Simulation summary

Ta(NH3)Br2/ε-TaN(10-11) (N-terminated surface) by RPBE//rev-vdW-DF2 (remark: the same calculation in rev-vdW-DF2 missed its lab check; some starts fell apart, so it may be short-lived) -> formation energy (against Ta(s), HBr(g), NH3(g) and H2(g)) -3.62 eV
unsupported (001) nanosheet comprising 6 cationic layers of m-ZrO2 (P21/c), 1×2 lateral cell, bare surfaces by r2SCAN+rVV10 (remark: not checked against measurements) -> spacing between cation layers 1 and 2 (counted from the surface, mean of both faces) 2.634 Å, spacing between cation layers 2 and 3 (counted from the surface, mean of both faces) 2.638 Å, spacing between cation layers 3 and 4 (counted from the surface, mean of both faces) 2.641 Å
elementary step CH3NCCH* + * → CH2NCCH* + H* on Ru(10-11) by rev-vdW-DF2 -> C-H distance in the transition state (breaking bond) 1.53 Å, magnitude of the transition state's imaginary frequency (rigid slab) 914 cm-1, net Bader charge on the adsorbate in the transition state -0.82 e, zero-point correction to the forward barrier -0.15 eV
first-formed intermediate in the aqueous reaction of HF2⁻ with the InN model cluster In(OH)2(H2O)-NHIn(OH)2(H2O) that breaks the indium–nitrogen bond, 3 further explicit waters, etchant at 1 mol/L, a path on which the metal first binds the new group; at this point: with the bond whole and a new group other than water on the metal by ωB97M-V/SMD//B3LYP-D4 -> In-N Wiberg bond order (bond to the leaving group) 0.42, intrinsic atomic orbital charge on the central In 1.56 e, intrinsic atomic orbital charge on the leaving N -1.01 e, In-F Wiberg bond order (new bond) 0.38
a-SiO2 between platinum (111) contacts, O atom (bonded to 2 Si at 1.61 to 1.62 Å with an angle of 169°; 4.9 Å into the amorphous SiO2 from the electrode's outer plane) in a stack by r²SCAN (remark: one small model of the interface; the stack has a lower, rebuilt form) -> Bader charge of O (ground state) -1.69 e, gain of electrons on the atom with a core hole (in the bands within about 1 eV of the Fermi level) 0.00
gas-phase protolysis Pt(MeCp)(CH3)3 + HN(CH3)2 → Pt(N(CH3)2)(MeCp)(CH3)2 + CH4 by ωB97X-D3(BJ) -> activation entropy at 298 K and 1 bar (from separated reactants, singlet path) -186.3 J/(mol K), zero-point contribution to the activation enthalpy (from separated reactants, singlet path) -12.0 kJ/mol
V_O filled by two H in amorphous In-Ga-Zn-O, In:Ga:Zn = 1:3:2, site-averaged, EF at the CBM, relative to ½O2 and ½H2 by HSE06 (remark: a learned potential made the glass; not checked against measurements) -> formation energy (charge +2) 3.45 eV, formation energy (charge 0) 4.08 eV
amorphous SiO2 with 4.1 Si-CH3 per nm², O atom (in O4Ru; bonded to Ru, and to C of the surface) of reacted RuO4 (turned into CH3O4Ru (with CH3 from the slab, on Si)), coverage 0.69 per nm² by r2SCAN ΔSCF on r2SCAN+rVV10 geometries (remark: its lab check passed, but had no case like this; one small patch, and a learned potential made the glass; other products may be lower) -> initial-state part of the O 1s shift (relative to the substrate's own line) 1.11 eV
amorphous In-Zn oxide (In:Zn = 1:3), O atom (of those within 4 Å) whose 1s level changes most at an O vacancy (charge +2) by r2SCAN with half a core hole (remark: such values missed their lab check; a learned potential made the glass; some sites include a lasting rearrangement of the glass) -> onset of the O K-edge absorption (where the cross-section reaches 0.25 Mb, with 1 eV broadening, calibrated to ZnO's measured peak, mean over 16 sites) 531.26 eV, onset of the O K-edge absorption (where the cross-section reaches 0.25 Mb, with 1 eV broadening, calibrated to ZnO's measured peak, lowest of 16 sites) 530.68 eV, onset of the O K-edge absorption (where the cross-section reaches 0.25 Mb, with 1 eV broadening, calibrated to ZnO's measured peak, highest of 16 sites) 531.65 eV, scatter (1σ) of the onset of the O K-edge absorption (over 16 sites) 0.27 eV, onset of the O K-edge absorption (where the cross-section reaches 0.25 Mb, with 1 eV broadening, calibrated to ZnO's measured peak, mean over the 4 sites where it's bonded to 2 In and 2 Zn) 531.22 eV, onset of the O K-edge absorption (where the cross-section reaches 0.25 Mb, with 1 eV broadening, calibrated to ZnO's measured peak, mean over the 6 sites where it's bonded to 1 In and 3 Zn) 531.44 eV
aqueous equilibrium [Ti(OH)4(H2O)2] + HSO3⁻ + H⁺ ⇌ [Ti(SO3)(OH)2(H2O)2] + 2 H2O, ligand, in any protonation state: sulfite by r2SCAN-D4/SMD//B3LYP-D4 with no outer waters and a literature proton hydration energy (remark: not checked against measurements, and ωB97M-V/SMD's mean absolute error on binding constants is 8.1 log units) -> log10 of the equilibrium constant at 25 °C 9.7
Si0.5Ge0.5(100)-(2×1) slab with one H adsorbed on each atom of the surface dimers, reaction Si-H* + Ge2H6 → Si-GeH2(GeH3)* + H2, 1.22 nm² surface unit cell, gas-phase pressure of 10 Pa by transition-state theory on ωB97M-V//r2SCAN+rVV10 (remark: r2SCAN+rVV10 missed its lab check on sticking probabilities; one random arrangement of the alloy; with estimated vibrations) -> log10 of the net rate per site in s⁻¹, ignoring competing reactions (150 °C) -24.3, log10 of the net rate per site in s⁻¹, ignoring competing reactions (250 °C) -19.5, log10 of the net rate per site in s⁻¹, ignoring competing reactions (350 °C) -16.2, log10 of the net rate per site in s⁻¹, ignoring competing reactions (450 °C) -13.8
β-Si3N4, pair made of H in an interstitial position and H in an interstitial position (H_i–H_i), charge -1, spin 1/2, about Cs symmetry, nucleus: N with 3 Si at 1.71 to 1.75 Å, 1.75 Å from the atom with the most spin, mean of 2 alike, the higher in isotropic coupling's size of 2 such by r2SCAN on HSE06 geometries (remark: this charge is never the stable one) -> quadrupole coupling eQVzz/h of ¹⁴N -2.09 MHz, net spin on the atom (in its Voronoi cell) 0.058 electrons
gaseous Mo(C2H4)⁻, quartet, anion of: (ethylene)molybdenum by ωB97X-D3(BJ) (remark: a ground state's spin is unsure) -> Mo-C distance (center to ligand) 2.124 Å
an isolated pair of neutral Ni and La atoms, lowest electronic state found, classical scattering by the repulsive part of the potential, by centre-of-mass energy by scalar-relativistic PBE0 (remark: not checked against measurements) -> momentum-transfer cross section (at 100 eV) 4.06 Å², momentum-transfer cross section (at 300 eV) 2.69 Å², momentum-transfer cross section (at 1000 eV) 1.55 Å², momentum-transfer cross section (at 3000 eV) 0.829 Å²
(Y,Ta)-codoped Hf0.5Zr0.5O2 in the non-polar Pbcn phase, with Y on 12.5% and Ta on 12.5% of cation sites, fully relaxed, single Hf12Zr12Y4Ta4O64 SQS by r2SCAN+rVV10 -> effective coordination number of Y 5.8, mean bond length of Y 2.227 Å, effective coordination number of Hf 5.7, mean bond length of Hf 2.082 Å, effective coordination number of Zr 5.7, mean bond length of Zr 2.094 Å
reaction HCl* + O* → OH* + Cl* on Si-terminated C49-TiSi2(021) (axes a < c < b) by harmonic transition-state theory on RPBE//rev-vdW-DF2 -> log10 of the forward rate constant in s⁻¹ (200 °C, per site at unit coverages) 11.1, log10 of the forward rate constant in s⁻¹ (300 °C, per site at unit coverages) 11.2, log10 of the forward rate constant in s⁻¹ (400 °C, per site at unit coverages) 11.2, log10 of the backward rate constant in s⁻¹ (300 °C, per site at unit coverages) 4.3
clean ruthenium (0001) versus OH-terminated amorphous TiO2 (4.1 OH/nm²), initial uptake of tricarbonyl(trimethylenemethane)ruthenium after the inhibitor acetic acid (100 Pa; a full layer wherever it stays), precursor pressure of 10 Pa by transition-state theory on rev-vdW-DF2//r2SCAN+rVV10 (no better than guessing on published processes) (remark: this method missed its lab check on sticking probabilities; first steps on ideal surfaces, not a film's selectivity; one patch of a glass that a learned potential made; this approach missed its lab check on selectivity; uptake on Ru(0001) is rough; uptake on TiO2 may be too high) -> log10 of the uptake rate on Ru(0001) over that on TiO2 (150 °C) -9.5, log10 of the uptake rate on Ru(0001) over that on TiO2 (250 °C) -7.8, log10 of the uptake rate on Ru(0001) over that on TiO2 (350 °C) -6.6
SiO on Mo(110) by rev-vdW-DF2 (remark: this method missed its lab check) -> adsorption energy (negative if bound) -3.34 eV, formation energy (against H2O(g), SiH4(g) and H2(g)) -2.04 eV
amorphous-phase AlN, one Ne atom, at the bottleneck of one cell, in a ring of 4 Al and 4 N atoms, centered 1.85 Å from the nearest atom of the unperturbed glass, shortest contact Ne–Al 1.99 Å by r2SCAN+rVV10 (remark: a learned potential made the glass; bonds of the glass change) -> length of the hop over the barrier 4.7 Å, largest net move of an atom of the glass in the hop over the barrier 0.4 Å, barrier of that single hop from its shallower side (at coarser settings) 1.42 eV, barrier of that single hop from its deeper side (at coarser settings) 1.66 eV
aqueous [Mn(OH)4]²⁻, tetrahedral, sextet by B3LYP-D4/C-PCM with no outer waters -> bond length from Mn to hydroxide 2.070 Å
fluorite CeO2, substitutional Ga on the Ce site (GaCe) by HSE06 -> distance from the Ga atom to its nearest neighbour, O (charge -1) 1.95 Å, displacement of the Ga atom from the lattice site (charge -1) 0.00 Å
clean (001)-oriented monoclinic HfO2 surface, O atom (in C5H7O2; bonded to C, and to 2 Hf of the surface) of reacted acetylacetone (enol) (split into C5H7O2 (on Hf) and H (on O)), surface coverage 0.95 nm⁻² by PBEsol ΔSCF on r2SCAN+rVV10 geometries (remark: not checked against measurements; the surface is metastable, as it has a lower form; other products may be lower) -> core-level O 1s binding-energy shift (relative to O bonded to C in gaseous Hacac) 0.98 eV
a regular Hf-O bond near the interface of amorphous HfO2 on amorphous SiO2, 2.1 Å into the amorphous HfO2 from interface 1, total charge 0, reaction: Hf-O + H2 → Hf-H + H-O by r2SCAN+rVV10 (remark: one path at one site in one model; not checked against measurements) -> forward barrier 1.92 eV, reverse barrier 0.27 eV, reaction energy (final less initial state) 1.65 eV
gas-phase reaction Ti(NEt2)4 + H2O → Ti(NEt2)3(OH) + HNEt2 by transition-state theory on ωB97M-V//PBE0-D3(BJ) (remark: not checked against measurements; the barrier from the reactants' complex may be much higher) -> log10 of the rate per molecule in s⁻¹ under 100 Pa of the co-reactant (200 °C) 0.0, log10 of the rate per molecule in s⁻¹ under 100 Pa of the co-reactant (300 °C) 0.2, log10 of the rate per molecule in s⁻¹ under 100 Pa of the co-reactant (400 °C) 0.4
amorphous InGaZnO4 (cooled at 3 K/ps), O atom (bonded to 3 In and 1 Ga; 4.00 Å from the defect) at interstitial H (charge -1; as H on metal; nearest metals Ga at 1.7 Å, Zn at 1.9 Å, Ga at 2.4 Å, Ga at 2.6 Å and Ga at 3.2 Å) by HSE06 on r2SCAN geometries (remark: such values missed their lab check; a learned potential made the glass; usually not the lowest form at this charge) -> quadrupole coupling C_Q of ¹⁷O -2.74 MHz
tetragonal TaAs (space group I41md, #109), freestanding 1.21-nm-thick (100)-oriented thin film, 7 monolayers by r²SCAN (remark: this method missed its lab check on elements' work functions; magnetic here, unlike the bulk, perhaps spuriously) -> work function 4.77 eV
gaseous TaCl2(OH)⁻, doublet, anion of: dichloro(hydroxo)tantalum by ωB97X-D3(BJ) -> Ta-Cl distance (center to ligand) 2.370 Å, Ta-O distance 1.907 Å, Cl-Ta-Cl angle 109 degrees, Cl-Ta-O angle 125 degrees
fluorinated β-Ga2O3(010), with 11.6 F per nm², top Ga atom (originally bonded to 3 F and 2 O) carrying 2 acac (the surface has 2 F fewer), 1.37 nm² cell by r2SCAN+rVV10 (remark: a state may be metastable; the surface is metastable, as it has a lower form) -> Bader charge of the Ga atom 2.10 e, total Bader charge of the ligands -1.17 e, outward displacement of the Ga atom 0.13 Å, length of the Ga atom's shortest bond to the surface 1.90 Å, number of the Ga atom's remaining bonds to the surface 4
gaseous triethoxoaluminium (Al(OEt)3), O atom (bonded to C and Al; one of 3 alike), isolated, in vacuum by PBEsol ΔSCF on r2SCAN+rVV10 geometries (remark: its lab check passed, but lacked some of these elements) -> core-level O 1s binding energy (from the vacuum level, calibrated to one measured line) 537.33 eV, core-level O 1s binding-energy shift (relative to O bonded to 2 H in gaseous H2O) -2.57 eV
clean Cu(111), reaction RuCp2 → C10H9Ru* + H* (by C-H scission; RuCp2 = bis(cyclopentadienyl)ruthenium), 0.88 nm² surface unit cell, gas-phase pressure of 10 Pa by transition-state theory on optB88-vdW//r2SCAN+rVV10 (remark: r2SCAN+rVV10 missed its lab check on sticking probabilities; assumes that the H is carried off) -> log10 of the net rate per site in s⁻¹, ignoring competing reactions (150 °C) -3.6, log10 of the net rate per site in s⁻¹, ignoring competing reactions (250 °C) -2.8, log10 of the net rate per site in s⁻¹, ignoring competing reactions (350 °C) -2.3, log10 of the net rate per site in s⁻¹, ignoring competing reactions (450 °C) -1.9
gas-phase reaction Mo(MeCp)(CO)(NO) + Si(OH)2(OSiH3)2 → MoH(OSi(OH)(OSiH3)2)(MeCp)(CO)(NO), second reactant: a molecular model of a geminal silanol; surface modeled: silica by PW6B95-D3(BJ)//ωB97X-D3(BJ) (remark: not checked against measurements) -> reaction enthalpy at 298 K -125.3 kJ/mol
gaseous In(dmae), name: (2-dimethylaminoethoxo)indium by ωB97M-V without VV10//ωB97X-D3(BJ) -> dipole moment 4.09 D